- Al(NEt2)3 adsorbed on α-cristobalite SiO2(101) with 4.9 single silanols per nm², coverage 0.61 per nm², intact: r2SCAN+rVV10 (remark: this method missed its lab check; counts from the monomer, though the vapour can be largely dimers; at best metastable, as a reacted form is lower in r2SCAN+rVV10) binding energy to the surface (negative if bound) -1.56 eV